Calculated properties

[LDA on rescaled PBEsol geometries] cubic Co (Fm-3m), [11-2]-oriented open step edge on the (111) face, unreconstructed, one layer high, from the vicinal (354) surface with terraces 9.8 Å wide (remark: the same calculation in r2SCAN+rVV10 missed its lab check): step energy per repeat unit along the edge = 1019 meV, formation energy per unit length of step edge = 242.9 meV/Å